Computed values

bare α-Al2O3(0001), recoil ejection of Al from the surface, primary knock-on atom Al in the topmost position, 3 Al–O bonds to the slab, directed along the normal toward vacuum, 1.37 nm² cell, 0 K | HSE06 on r²SCAN geometries (remark: not checked against measurements) | unrelaxed removal energy of neutral Al (all atoms fixed) 14.15 eV
a shorted capacitor of wurtzite Al0.67Sc0.33N (0001) between Ti-ended TiN(111) electrodes, 8 cation planes thick, ordered alloy with zigzag chains of the rarer cation, rock-salt TiN strained to fit the film, abrupt single-domain model, with 1/3 N removed for each outermost cation at its top interface, polarized away from the top interface, at the interface that the polarization points away from | r²SCAN+rVV10 (remark: not checked against measurements; the electrode is strained by up to 5.6%) | N(film)–Ti(electrode) contacts per unit interface area 21.7 per nm² | shortest N(film)–Ti(electrode) distance 2.23 Å | average length of interfacial contacts between N atoms of the film and Ti atoms of the electrode 2.33 Å | Al(film)–Ti(electrode) contacts per unit interface area 25.3 per nm² | shortest Al(film)–Ti(electrode) distance 2.53 Å | average length of interfacial contacts between Al atoms of the film and Ti atoms of the electrode 2.95 Å
ZnO (P63mc) with F on 2.08% of the O sites (8.8×10²⁰ cm⁻³), periodic array of neutral dopants, at the undoped r2SCAN lattice, no spin-orbit coupling | TASK on r²SCAN geometries (remark: not checked against measurements) | E_F relative to the CB edge (undoped host, rigid bands, equal number of added electrons) 0.979 eV | DOS(E_F) of the pristine host under equivalent rigid-band electron doping 1.7e+21 per eV per cm³
the gas-phase ion-pair formation e⁻ + Mn(MeCp) → Mn⁺ + MeCp⁻ + e⁻ | B2GP-PLYP-D3(BJ)//ωB97X-D3(BJ) (remark: not checked against measurements) | 0 K thermochemical limit for the reaction 7.96 eV
calcium fluoride (#225), Zn at an interstitial site | DD-RSH-CAM | nearest-neighbour distance d_NN of Zn (neighbour: F), charge +2 2.12 Å | nearest-neighbour distance d_NN of Zn (neighbour: F), charge 0 2.50 Å | nearest-neighbour distance d_NN of Zn (neighbour: F), charge -2 2.56 Å
surface reaction chd(ads) → cyclo[CH₂CHCHCHCHCH](ads) + H(ads) on Ru(0001), chd: 1,3-cyclohexadiene | rev-vdW-DF2 (remark: not checked against measurements) | Δ_rE for separately adsorbed species -0.78 eV
Si(111), with one H on each top Si atom, etch step (*Si)3Si• + BCl3(g) → (*Si)3SiCl + BCl2(g) (the dangling bond taking Cl from BCl3), 1.15 nm² cell | rev-vdW-DF2//r²SCAN+rVV10 (remark: not checked against measurements; a state is metallic, and so sensitive to the k-mesh) | E_ads of the reactant (negative if bound) -0.69 eV
the gas-phase dissociative electron attachment e⁻ + MnBr(CO)4 → Mn(CO)4 + Br⁻ | r²SCAN-D4//ωB97X-D3(BJ) (remark: not checked against measurements; a ground state's spin is unsure) | 0 K thermochemical limit for the reaction 0.01 eV
clean Si(001)-2×1, strained by +1.5% in its plane, reaction As (adatom) + Si (top layer) → As (top layer) + Si (adatom) (incorporation of an adatom), 2.44 nm² cell | r²SCAN+rVV10 | average As adatom–substrate bond length 2.40 Å | mean bond length ⟨d(As–host)⟩ for As in the first surface layer 2.43 Å
4H-SiC (P63mc), Be on C's site, on the quasi-cubic site of C, net spin 3 μB at charge +1 and 2 μB at charge 0 | HISS (remark: one charge is never the lowest (negative U); the same atoms are lower as another defect; the spin is unsure; such values missed their lab check) | FWHM at 0 K of the luminescence from electron capture by a centre of charge +1 0.45 eV | emission FWHM at 0 K for hole capture in charge state 0 0.43 eV
TS(RhH(CO)₃ + SiH₂Cl₂ → RhH(SiH₂Cl)Cl(CO)₃, gas-phase oxidative addition), along the singlet reaction coordinate | ωB97X-D3(BJ) | imaginary frequency magnitude 156 cm-1 | net charge of the first reactant fragment from Hirshfeld population analysis 0.16 e
e + Sb(SH) → Sb+ + SH- + e (ion-pair production, gas phase) | r²SCAN-D4//ωB97X-D3(BJ) (remark: not checked against measurements; an atom's spin-orbit lowering may be too small) | 0 K thermochemical limit for the reaction 9.10 eV
B20 CoSi (P213), Sn on Co's site | GGA-PBEsol (remark: not checked against measurements) | algebraically smallest eigenvalue of P_ij, the elastic dipole tensor (positive if the crystal expands) 21.0 eV | intermediate principal elastic dipole component (sign convention: positive = expansive) 21.0 eV | elastic dipole tensor, max. principal value (> 0 for expansion) 26.1 eV
amorphous SiO2 with 4.1 OH per nm², band of the Si-O stretch of OH bonded to Si (mixed with the motion of the slab's own bonds; the higher in wavenumber of 2 such; 2 modes per cell) at the reacting site after the step O-H* + SiMe2(NMe2)2 → O-SiMe(NMe2)2* + CH4, 1.5 nm² cell | r²SCAN+rVV10 (remark: not checked against measurements; one small patch, and a learned potential made the glass; the product may have lower forms) | out-of-plane IR intensity per cell 150 km/mol
amorphous In-Ga-Zn-O (In:Ga:Zn = 4:2:3), O atom (bonded to 1 Ga and 2 Zn; 2.71 Å from the defect) at an O vacancy holding one H (charge -1; as H on metal; the missing O was bonded to 2 In and 1 Zn; nearest metals In at 1.7 Å, In at 2.1 Å, Zn at 2.1 Å, In at 3.4 Å and In at 3.5 Å) | HSE06 on r²SCAN geometries (remark: such values missed their lab check; a learned potential made the glass; metals trap two of the electrons, and in HSE06 such forms are almost never as stable as charge +1) | ¹⁷O quadrupole coupling constant (C_Q) 4.55 MHz
β-Si3N4(0001) with 6.0 NH2 and 6.0 NH per nm², reaction N-MoF5* + NH3 → N-MoF4(NH2)* + HF (co-reactant's ligand exchange; following N-H* + MoF6 → N-MoF5* + HF; the grafted Mo is bonded to one N of the surface; one surface proton has also moved), 1.50 nm² cell | r²SCAN+rVV10 | ZPE correction to the adsorption energy of the unreacted adsorbed state 0.08 eV | zero-point vibrational energy (ZPVE) correction to the reaction energy between separated reactants and separated products -0.01 eV
amorphous In-Ga-Zn-O (In:Ga:Zn = 1:3:6), 10 non-hydroxyl O atoms (those within 4 Å of the defect) at interstitial H (charge -1; as a hydroxyl; nearest metals Zn at 2.5 Å, Zn at 2.5 Å, Zn at 2.6 Å, Zn at 2.8 Å and Zn at 3.0 Å) | r²SCAN (remark: not checked against measurements; a learned potential made the glass; it may ionize in a larger cell; metals trap two of the electrons, and in HSE06 such forms are almost never as stable as charge +1; without the cell's charged background, about 0.2 eV higher per unit of positive charge) | mean initial-state chemical shift in O 1s binding energy with respect to the same sites in the defect-free host -0.16 eV
pair of neutral La and W atoms in vacuum, lowest potential curve found, separated-atom asymptote set to zero | scalar-relativistic PBE0 (remark: not checked against measurements) | interatomic potential at 0.4 Å 8746.3 eV | interatomic potential at 0.45 Å 6049.8 eV | interatomic potential at 0.5 Å 4334.8 eV | interatomic potential at 0.6 Å 2375.8 eV | interatomic potential at 0.7 Å 1357.7 eV | interatomic potential at 0.8 Å 803.4 eV
tetragonal (P42/nmc) ZrO₂ with Ge on 6.25% of the cation sites, the dopants occupying adjacent cation planes in turn, normal to the c axis of the polar phase, no applied stress or strain, modeled with a Zr₃₀Ge₂O₆₄ cell | LDA (remark: the same calculation in r2SCAN+rVV10 missed its lab check) | E − E_Pca2_1 -42.1 meV per formula unit
amorphous In-Ga-Zn-O (In:Ga:Zn = 1:1:2), O vacancy (charge +1; the missing O was bonded to 1 In and 2 Ga; nearest metals Ga at 1.8 Å, In at 2.3 Å, Ga at 3.0 Å, Zn at 3.1 Å and Ga at 3.4 Å) | HSE06 on r²SCAN geometries (remark: not checked against measurements; a learned potential made the glass; it may ionize in a larger cell; this form is never the stable one in HSE06) | standard deviation of the full EPR spectrum due to In, Ga and H hyperfine splittings 137.2 mT | second-moment width √M_2 of the full In, Ga and H ESR hyperfine envelope omitting the nucleus with the largest share of M_2 60.6 mT | spin participation ratio (as a fraction of a cell of about 160 atoms) 0.054
diamond-cubic germanium (#227), Te at a substitutional site, charge +2, defect conc. 1E20 cm-3, w/o free-carrier scattering | PBEsol (partly with r²SCAN force constants) + T-matrix and Boltzmann transport (remark: the same calculation in r2SCAN missed its lab check on dopants that give free carriers; from a small supercell, whose images affect the defect strongly; the host's gap nearly or wholly closes in this functional) | mode-averaged phonon-defect scattering rate at 0.5 THz with only the interatomic force constants (IFCs) perturbed 0.015 ns⁻¹ | mode-averaged phonon-defect scattering rate at 1 THz with only the interatomic force constants (IFCs) perturbed 0.30 ns⁻¹ | mode-averaged phonon-defect scattering rate at 1.5 THz with only the interatomic force constants (IFCs) perturbed 3.5 ns⁻¹ | mode-averaged phonon-defect scattering rate at 2 THz with only the interatomic force constants (IFCs) perturbed 27 ns⁻¹ | mode-averaged phonon-defect scattering rate at 3 THz with only the interatomic force constants (IFCs) perturbed 14 ns⁻¹ | mode-averaged phonon-defect scattering rate at 4 THz with only the interatomic force constants (IFCs) perturbed 4.5 ns⁻¹
Ru6 cluster adsorbed on monolayer WS₂, most favorable adsorption geometry found, cluster unreacted with the surface | r²SCAN+rVV10 (remark: this method missed its lab check; rests on an intact structure that is metastable against reacting with the surface; its magnetic state differs between methods) | energy to split into supported clusters of 4 and 2 atoms 3.40 eV
Sn-doped InAs (F-43m, 6.6×10²⁰ cm⁻³, 3.7% of In sites substituted), neutral dopants in a periodic supercell, lattice constants fixed at the undoped r2SCAN+rVV10 values, without SOC | r²SCAN (remark: not checked against measurements; the band is ill-defined at some k-points; the Fermi level is uncertain; the sampled k-points may miss some valleys) | Fermi level position above the CBM 1.377 eV
the reaction ScHI2* → ScI2* + H* on Al/Sc-terminated Al3Sc(111) | r²SCAN+rVV10//rev-vdW-DF2 (remark: this method puts whole depositions too far uphill) | Δ_rE for separately adsorbed species -0.11 eV
HfO₂ on SiO₂/Si(001), Si atom (bonded to 1 O at 1.65 Å, 1 Cl at 2.08 Å and 2 Si at 2.29 to 2.31 Å; bonded to the added Cl; 0.8 Å into the Si from the Si/SiO2 interface at the channel's upper face) at a Si dangling bond (backed by two Si and one O) with added Cl (charge 0; 0.2 Å into the Si from the Si/SiO2 interface at the channel's upper face) in a stack | HSE06 ΔSCF (remark: atoms' shifts narrowly missed their lab check; one small model of the interface; the frozen core made Si's shifts 12% too large in test molecules) | ΔE_B(Si 2p) relative to the same atom in the defect-free system 0.74 eV
the aqueous equilibrium [Ru(H2O)6]³⁺ + CH4N2O ⇌ [Ru(CH4N2O)(H2O)5]³⁺ + H2O, ligand, in any protonation state: urea | PBE0-D3(BJ)/SMD//B3LYP-D4 with 12 explicit outer waters (remark: the same calculation in ωB97M-V/SMD missed its lab check; the method's mean absolute error on like measurements is 2.2 log units) | log10 of the stability constant at 25 °C 0.6
amorphous In-Ga-Zn-O (In:Ga:Zn = 3:1:1), Zn atom (bonded to 4 O at 1.91 to 2.31 Å), pristine, quenched model 3 | r²SCAN with semicore states (remark: such values missed their lab check; a learned potential made the glass) | QCC C_Q for Zn-67 41.3 MHz
orthorhombic Pca2₁ ZrO₂, (001)-oriented film, -2% biaxial strain | LDA (remark: not checked against measurements) | ⟨ε^S⟩, static relative permittivity 23.2 | through-thickness static dielectric constant at fixed strain 24.9 | mean optical dielectric constant 5.51 | κ along the long axis a (static, fixed strain) 20.0 | clamped static relative permittivity along b 24.6 | κ along the polar axis c (static, fixed strain) 24.9
antiparallel bilayer of CdI2-type CaCl2 on InSe in AbbA AcB stacking, stacking written from the bottom layer up, anion sites capitalized, lattice mismatch fully accommodated by strain | r²SCAN+rVV10 (remark: not checked against measurements) | ΔE vs. AbbA BaC stacking 72.20 meV per unit cell | van der Waals gap (distance between facing atomic planes) 3.821 Å | potential step ΔV (upper minus lower vacuum) 49.4 mV
hydroxylated monoclinic HfO2(-111), with 2.3 terminal OH and 2.3 bridging OH per nm², C atom (in C5H7O2; bonded to 3 H and C; one of 2 alike) of reacted acetylacetone (enol) (split into C5H7O2 (on Hf) and H (on O)), coverage 0.76 per nm² | HSE06 ΔSCF on r²SCAN+rVV10 geometries (remark: not checked against measurements; other products may be lower) | E_B(C 1s) − E_B(C 1s of C bonded to 3 H and C in gaseous Hacac, 1.50 Å from its heavy neighbor) -0.52 eV
amorphous In-Ga-Zn-O (In:Ga:Zn = 1:4:1), Ga atom (with a share of the trapped electrons; neighbours O at 1.87, 1.89 and 1.93 Å; nearest metal In at 2.60 Å; 3.46 Å from the defect) at interstitial H (charge -1; as a hydroxyl; nearest metals Ga at 2.4 Å, Ga at 2.4 Å, Ga at 2.5 Å, In at 2.7 Å and In at 2.9 Å) | r²SCAN (remark: such values missed their lab check; a learned potential made the glass; metals trap two of the electrons, and in HSE06 such forms are almost never as stable as charge +1; includes a lasting rearrangement of the glass) | ⁷¹Ga C_Q 20.5 MHz | quadrupolar asymmetry 0.51
a-InGaZnO₄ cooled at a rate of 270 × 10¹² K/s, O atom (bonded to 1 In and 2 Ga; 2.39 Å from the defect) at an O vacancy holding one H (charge -1; as H on metal; the missing O was bonded to 1 In, 1 Ga and 1 Zn; nearest metals Zn at 1.6 Å, In at 2.0 Å, Ga at 2.5 Å, Zn at 3.1 Å and Zn at 3.5 Å) | r²SCAN (remark: not checked against measurements; a learned potential made the glass; it may ionize in a larger cell; metals trap two of the electrons, and in HSE06 such forms are almost never as stable as charge +1; includes a lasting rearrangement of the glass; without the cell's charged background, about 0.2 eV higher per unit of positive charge; with the core hole its sign may differ) | initial-state O 1s core-level shift (CLS) from the mean O binding energy in the defect-free film 0.16 eV | O 1s binding energy shift in the initial-state approximation, relative to the same atom without the defect 0.20 eV